DFT results

Q: What does ωB97M-V/SMD//B3LYP-D4 with no outer waters give for the aqueous conversion of [ZrF3(H2O)5]⁺ (distorted square antiprismatic, singlet) to [ZrF3(H2O)4]⁺ (capped trigonal prismatic, singlet) (balanced by liquid water) (remark: not checked against measurements)?
A: The standard Gibbs free energy change at 25 °C is -7.9 kJ mol⁻¹.

Q: What does DFT-HSE06 give for Sb on N's site in wurtzite GaN (P63mc) (charge +1, spin 1/2, about C1 symmetry, nucleus: Ga with 3 N at 1.89 to 1.91 Å and 1 Sb at 2.48 Å, 2.48 Å from the atom with the most spin) (remark: the isotropic part lacks core polarization)?
A: The A_iso(⁶⁹Ga) is -64.2 MHz and the ⁶⁹Ga anisotropic hyperfine parameter b (A∥ = a + 2b) is 44.4 MHz.

Task: estimate the r²SCAN with half a core hole result for an O atom (of a hydroxyl; neighbours Zn at 1.98 Å (which has 4 O), In at 2.19 Å (5 O), In at 2.53 Å (6 O); H at 0.970 Å; 0.97 Å from the defect) at interstitial H (charge +1; as a hydroxyl; nearest metals Zn at 2.3 Å, In at 2.6 Å, In at 2.8 Å, Ga at 2.8 Å and Zn at 3.3 Å) in non-crystalline In–Ga–Zn oxide with [In]:[Ga]:[Zn] = 1:1:2 (remark: such values missed their lab check; a learned potential made the glass).
Answer: change in oxygen K-edge X-ray absorption onset energy from that of the same atom without the defect 2.48 eV and change in oxygen K-edge X-ray absorption centroid energy from that of the same atom without the defect 1.41 eV

Q: What does transition-state theory on HSE06-D3(BJ)//r²SCAN+rVV10 give for (cyclopentadienyl)tris(dimethylamido)hafnium adsorbed on a full inhibitor layer of butanoic acid (bound by nPrCOOH + NH2* → C4H7O2* + NH3; 4.3 per nm²) on amorphous Si3N4 with 4.3 NH2 and 4.3 NH per nm² (1.16 nm² cell) (remark: not checked against measurements; one patch of a glass that a learned potential made; the slab has a lower form; with estimated vibrations)?
A: The Arrhenius desorption activation energy of the intact molecule at 250 °C is 0.74 eV, the log10(k_des/s⁻¹) for molecular desorption at 150 °C is 10.2, the log10(k_des/s⁻¹) for molecular desorption at 250 °C is 11.9 and the log10(k_des/s⁻¹) for molecular desorption at 350 °C is 13.1.

Q: What does HSE06 on r²SCAN geometries give for an O atom (neighbours Ga at 1.92 Å (which has 5 O), Zn at 2.01 Å (4 O), In at 2.15 Å (6 O); 2.89 Å from the defect) at an O vacancy (charge +1; the missing O was bonded to 1 In, 1 Ga and 1 Zn; nearest metals In at 1.5 Å, Zn at 2.1 Å, Zn at 2.8 Å, Ga at 3.2 Å and Ga at 3.4 Å) in non-crystalline In–Ga–Zn oxide with [In]:[Ga]:[Zn] = 4:2:3 (remark: not checked against measurements; a learned potential made the glass; this form is never the stable one in HSE06)?
A: The ¹⁷O Fermi contact term is -54.6 MHz, the oxygen-17 principal hyperfine parameter A of smallest magnitude is -44.4 MHz, the intermediate-magnitude principal value of the ¹⁷O hyperfine tensor is -44.6 MHz and the largest-magnitude principal component of the oxygen-17 hyperfine interaction is -74.7 MHz.

Q: What does r²SCAN on r²SCAN+rVV10 geometries give for a C atom (in C9H15Pt; bonded to 3 H and Pt; one of 3 alike) of the adsorbed product of the step Pt(MeCp)Me3 → C9H15Pt* + H* (Pt(MeCp)Me3 dissociates at a C-H bond of the ring's methyl) on bare Ru(0001) (coverage 0.99 per nm²) (remark: the product may have lower forms)?
A: The initial-state Bader charge of C (no core hole) is -0.12 e and the peak-to-peak variation of the initial-state carbon 1s shift among like atoms is 0.06 eV.

Q: What does B2GP-PLYP-D3(BJ)//ωB97X-D3(BJ) give for the gas-phase ion-pair formation e⁻ + InMe(iPr) → In(iPr)⁺ + CH3⁻ + e⁻ (remark: not checked against measurements)?
A: The thermochemical threshold E_th(0 K) is 7.67 eV.

Task: estimate the B3LYP-D4/C-PCM result for the first intermediate in the aqueous cleavage of the Si-N bond of Si(OH)3-NHSi(OH)3 (a cluster model of silicon nitride) by water (3 further explicit waters, in pure water, associative path; at this point: adduct).
Answer: Si(central)–N(leaving) bond length 1.915 Å

Q: What does HISS give for P_Si + H near the SiO2/Si(001) interface (3.7 Å into the Si from interface 1) (remark: one site in one model; a metastable level in HSE06; its depth differs with its charge; the same calculation in HSE06 missed its lab check)?
A: The E(+2/+1) − E_V, with E_V of Si is 0.37 eV and the E(+1/0) − E_V, with E_V of Si is 0.41 eV.

Task: estimate the DFT-r2SCAN result for 4H-SiC:As (P63mc, 1.56% of C sites, [As] = 7.6×10²⁰ cm⁻³) (periodic array of neutral dopants, site beside 4 Si (hexagonal), at the undoped r2SCAN lattice, site symmetry 3m, no spin-orbit coupling) (remark: not checked against measurements; another form is close in energy, and other methods may prefer it).
Answer: ε_F − ε_c for rigid undoped-host bands at matched electron concentration 0.290 eV and density of states at E_F with the host bands unperturbed and E_F shifted to give the same electron concentration 5.7e+21 per eV per cm³

Task: estimate the one-shot HSE06 on r²SCAN+rVV10 orbitals and geometries result for a free-standing (001) slab of polar orthorhombic (Pca21) HfO2 with 6 cation layers (polar axis c, 1×2 cell, with 2 × (OH⁻ added on the positive face and H⁺ added on the negative face), doped with 2 In for Hf and 1 O vacancy per 52 Å² cell, dopants in the outermost cation layer at the polarization's negative face) (remark: not checked against measurements; sensitive to the arrangement of H; the k-mesh can miss a band edge).
Answer: ionization potential (IP) on the positive-polarization side 7.46 eV, ionisation energy I of the surface with negative bound charge 6.46 eV, EA (positive polar face) 3.40 eV, electron affinity of the negative polar surface 2.40 eV and calculated band-gap energy (counting any surface states) 4.1 eV

Task: estimate the r²SCAN+rVV10 result for SiH2 on a distorted clean cubic TaN(100) surface (coverage 0.65 per nm², intact) (remark: the thin slab distorts; the surface is metastable, as it has a lower form; a bond of the surface opens).
Answer: E_def(surface) 2.34 eV, adsorbate strain energy (distortion/interaction analysis) 0.11 eV, adsorbate-slab interaction energy, excluding deformation energies -7.21 eV, non-local dispersion part of the adsorption energy -0.04 eV, adsorption ΔZPE 0.22 eV and highest harmonic wavenumber of the adsorbate 2205 cm-1

Task: estimate the transition-state theory on RPBE//r²SCAN+rVV10 result for the reaction Si2H6(g) → Si2H5* + H* (dissociative adsorption) at the two atoms of one dimer (bare Si and bare Si) on uncovered Si0.75Ge0.25(001) growth surface with 2×1 surface symmetry (2.41 nm² cell) (remark: r2SCAN+rVV10 missed its lab check on barriers; one random arrangement of the alloy).
Answer: log10 of the rate in s⁻¹ per unoccupied site for gas-phase reactant at 1 Torr crossing the barrier at 400 °C -1.8, log10 of the rate in s⁻¹ per unoccupied site for gas-phase reactant at 1 Torr crossing the barrier at 600 °C -1.1, log10 of the rate in s⁻¹ per unoccupied site for gas-phase reactant at 1 Torr crossing the barrier at 800 °C -0.6 and log10 of the rate in s⁻¹ per unoccupied site for gas-phase reactant at 1 Torr crossing the barrier at 1000 °C -0.2

Task: estimate the r²SCAN on HSE06 geometries result for the point defect Cu_C in cubic diamond (carbon) (charge -2, spin 1/2, about Cs symmetry, nucleus: C with 3 C at 1.48 to 1.50 Å and 1 Cu at 1.78 Å, 1.78 Å from the atom with the most spin, mean of 2 alike) (remark: in a test radical the isotropic part was over 25% off the all-electron value).
Answer: ¹³C Fermi contact term a 7.68 MHz and dipolar ¹³C hyperfine coupling constant T (A∥ = a_iso + 2T) 7.87 MHz

Q: What does r²SCAN + spin-orbit coupling give for orthorhombic scandium palladium silicide Sc5Pd4Si6 (Immm) (r2SCAN structure, axes a < b < c)?
A: The areal ballistic conductance for transport normal to the (001) plane is 0.135 ×10¹⁵ S/m², the areal ballistic conductance for transport normal to the (100) plane is 0.268 ×10¹⁵ S/m², the areal ballistic conductance for transport normal to the (010) plane is 0.184 ×10¹⁵ S/m², the areal ballistic conductance for transport normal to the (110) plane is 0.255 ×10¹⁵ S/m², the areal ballistic conductance for transport normal to the (101) plane is 0.260 ×10¹⁵ S/m² and the areal ballistic conductance for transport normal to the (011) plane is 0.173 ×10¹⁵ S/m².

Q: What does transition-state theory on RPBE//r²SCAN+rVV10 give for the etch step (*NH)SiF3 + H2O(g) → *NH2 + SiF3(OH)(g) (H2O breaking the last Si-N back bond) on hydroxylated (101) face of α-cristobalite (SiO2) bearing 4.9 Q³ silanols per nm² (1.63 nm² cell) (remark: r2SCAN+rVV10 missed its lab check on barriers)?
A: The log10 of the forward rate per vacant site (s⁻¹) from the gas at a reactant partial pressure of 1 Torr and 250 °C is -7.0, the log10 of the forward rate per vacant site (s⁻¹) from the gas at a reactant partial pressure of 1 Torr and 600 °C is -3.5, the log base 10 of the per-second reaction rate constant of the adsorbed species at 25 °C is -10.2, the log base 10 of the per-second reaction rate constant of the adsorbed species at 250 °C is -0.8 and the log base 10 of the per-second reaction rate constant of the adsorbed species at 600 °C is 4.1.

Task: estimate the harmonic transition-state theory on r²SCAN+rVV10//rev-vdW-DF2 result for the reaction SiBr3Cl* → SiBr2Cl* + Br* on Si-terminated C54-TiSi2(111) (remark: the same calculation in rev-vdW-DF2 missed its lab check on barriers).
Answer: log10 of the rate constant of the forward reaction in s⁻¹ at 200 °C 7.5, log10 of the rate constant of the forward reaction in s⁻¹ at 300 °C 8.4, log10 of the rate constant of the forward reaction in s⁻¹ at 400 °C 9.1, log10 of the reverse rate constant in s⁻¹ at 300 °C, per site at unit coverages 0.1 and log10 of the fraction of gas-phase collisions with the surface that lead to reaction at 300 °C -4.8

Task: estimate the DFT-PBEsol result for Y-doped tetragonal (P42/nmc) ZrO2 with Y on 18.8% of cation sites and compensating vacancies on 4.69% of O sites (stress-free, one quasi-random Zr26Y6O61 cell) (remark: the tetragonal cell is distorted, and is tetragonal only on average; nearer to cubic than to tetragonal).
Answer: orientationally averaged ε_∞ 5.30

Task: estimate the harmonic transition-state theory on rev-vdW-DF2 result for the reaction BN(CH3)2* → N(CH3)2* + B* on Mo(111) (remark: this method missed its lab check on barriers).
Answer: log10 of the rate constant of the forward reaction in s⁻¹ at 200 °C 2.1, log10 of the rate constant of the forward reaction in s⁻¹ at 300 °C 4.1 and log10 of the rate constant of the forward reaction in s⁻¹ at 400 °C 5.5

Task: estimate the ωB97M-V//PBE0-D3(BJ) result for gaseous Cu(NMe2).
Answer: multiplicity (2S + 1) of the ground state 1

Task: estimate the detailed balance with unit sticking on rev-vdW-DF2 result for Al(CH3CH(CH2)CH3)2(CH3CH(CH3)O) adsorbed on Al-terminated γ-TiAl(110) (remark: this method missed its lab check on binding energies; some starts fell apart, so it may be short-lived).
Answer: log10 k_des(200 °C) in s⁻¹ -1.5, log10 k_des(300 °C) in s⁻¹ 2.2 and log10 k_des(400 °C) in s⁻¹ 4.8

Task: estimate the r²SCAN+rVV10 result for a single Ir adatom on Ir(111) with Ge in a quarter of its top layer (remark: this method missed its lab check on metal adatoms; the adatom is metastable, as it's lower once it enters or rearranges the surface; the adatom is partly embedded, or the surface buckles under it; the added element's arrangement is assumed).
Answer: adsorption energy relative to the free atom (negative = bound) -5.596 eV

Q: What does r²SCAN with half a core hole give for an O atom (neighbours Ga at 1.84 Å (which has 4 O), Ga at 1.88 Å (5 O), In at 2.38 Å (5 O)) in amorphous In-Ga-Zn oxide (In:Ga:Zn = 2:1:2) (defect-free, quenched sample 4, 1 eV broadening, energy scale calibrated to ZnO's measured peak) (remark: not checked against measurements; a learned potential made the glass)?
A: The absolute height of the 1st of 2 peaks in the oxygen K-edge absorption spectrum is 0.99 Mb and the absolute height of the 2nd of 2 peaks in the oxygen K-edge absorption spectrum is 1.31 Mb.

Q: What does r²SCAN ΔSCF on HSE06 geometries give for a Ga atom (bonded to 3 O at 1.86 to 1.89 Å and 1 N at 1.88 Å; bonded to the added N; 0.4 Å into the amorphous Al2O3 from the interface) at an O vacancy with added NH (charge 0; at the interface) in a stack of amorphous Al2O3 on an amorphous InGaZn4O7 substrate (remark: atoms' shifts narrowly missed their lab check; one small model of the interface; includes a wider rearrangement of the stack; atoms move off their sites; includes this model's interface dipole)?
A: The ΔE_B(Ga 2p) referenced to the average line position inside the a-InGaZn4O7 layer without the defect is 0.21 eV.

Q: What does r²SCAN+rVV10 on rescaled rev-vdW-DF2 geometries give for P in place of one Pd atom 1.9 Å below the Pd(100) surface (P relaxes off the site) (remark: the same calculation in rev-vdW-DF2 missed its lab check on pure metals)?
A: The E_subst for P replacing Pd, with μ(P) = E(PH3, gas) − (3/2)E(H2, gas) and μ(Pd) = E(solid Pd) per atom is -1.68 eV and the segregation energy relative to the equivalent site 3.9 Å below the surface (negative if this site is favored) is -0.47 eV.

Task: estimate the PBE0-D3(BJ)//ωB97X-D3(BJ) result for the removal of one iodine atom from an isolated GeFI molecule to leave GeF (remark: not checked against measurements).
Answer: bond dissociation energy at 0 K 2.94 eV

Q: What does DLPNO-CCSD(T)/CBS//B3LYP-D4 plus ωB97M-V/SMD solvation give for aqueous-phase Si–N bond cleavage by H2O in the silicon nitride model cluster Si(NH2)2F-NHSiH3 (2 further explicit waters, in pure water, associative path) (remark: this method missed its lab check; in ωB97M-V/SMD it lies below a neighboring minimum, so is no barrier from that side)?
A: The Gibbs energy ΔG of transition state 3 (hydrogen transfer step) with respect to infinitely separated reactants at 25 °C is 35.0 kJ mol⁻¹ and the TS4 Gibbs energy ΔG referenced to the separate reactants at 25 °C (transfer of hydrogen) is 34.6 kJ mol⁻¹.

Q: What does harmonic transition-state theory on r²SCAN+rVV10//rev-vdW-DF2 give for the reaction MoH2(cyclo[CCHCHCHCH])(Cp)* → MoH2(Cp)* + cyclo[CCHCHCHCH]* on Si-terminated tetragonal MoSi2(112) (remark: the same calculation in rev-vdW-DF2 missed its lab check on barriers; the barrier may be far too high, as the path may not begin at the reactant's lowest pose; an earlier saddle may be higher; no saddle, and the path may rise further)?
A: The log10 of the rate constant of the forward reaction in s⁻¹ at 200 °C is 3.4, the log10 of the rate constant of the forward reaction in s⁻¹ at 300 °C is 5.3, the log10 of the rate constant of the forward reaction in s⁻¹ at 400 °C is 6.6 and the log10 of the reverse rate constant in s⁻¹ at 300 °C, per site at unit coverages is 1.4.

Task: estimate the HSE06 (partly with r²SCAN force constants) + T-matrix and Boltzmann transport result for the point defect Cd_Si in β-silicon carbide (charge -2, no free-carrier scattering, 1e20 defects/cm³) (remark: the same calculation in r2SCAN missed its lab check on dopants that give free carriers; the defect's scattering is probably a little low; may not be converged in the phonon mesh; from a small supercell, whose images affect the defect strongly).
Answer: phonon thermal conductivity at 200 K 270 W m-1 K-1, phonon thermal conductivity at 400 K 171 W m-1 K-1 and phonon thermal conductivity at 600 K 126 W m-1 K-1

Task: estimate the transition-state theory on CCSD(T)//PBE0-D3(BJ) result for the gas-phase reaction HfEt4 + NH3 → HfEt3(NH2) + C2H6 (remark: not checked against measurements; the barrier from the reactants' complex may be much higher).
Answer: log10(k′/s⁻¹), with k′ the pseudo-first-order rate constant at 100 Pa co-reactant and 200 °C -1.1, log10(k′/s⁻¹), with k′ the pseudo-first-order rate constant at 100 Pa co-reactant and 300 °C -0.6 and log10(k′/s⁻¹), with k′ the pseudo-first-order rate constant at 100 Pa co-reactant and 400 °C -0.1

Task: estimate the LDA on r²SCAN geometries result for the I_1 stacking fault on (0001) in hexagonal AlN (aluminum nitride) (P63mc) (under 3% tensile strain along the plane's normal, counting the work against that constant stress).
Answer: electron potential energy discontinuity at the fault, positive if higher on the cation-face side -0.202 eV

Q: What does HSE06-D3(BJ)//r²SCAN+rVV10 give for an inhibitor layer of acetylacetone (enol) (bound by Hacac + OH* → C5H7O2* + H2O) on a-Ta2O5 (4.7 OH/nm²) (1.27 nm² cell) (remark: r2SCAN+rVV10 missed its lab check on layers' densities and losses; one patch of a glass that a learned potential made; the slab has a lower form)?
A: The differential reaction energy per molecule between coverages of 0 and 0.8 nm⁻² is -0.87 eV, the differential reaction energy per molecule between coverages of 0.8 and 1.6 nm⁻² is -0.60 eV, the differential reaction energy per molecule between coverages of 1.6 and 2.4 nm⁻² is -0.28 eV, the differential reaction energy per molecule between coverages of 2.4 and 3.1 nm⁻² is -0.02 eV and the differential reaction energy per molecule between coverages of 3.1 and 3.9 nm⁻² is 0.38 eV.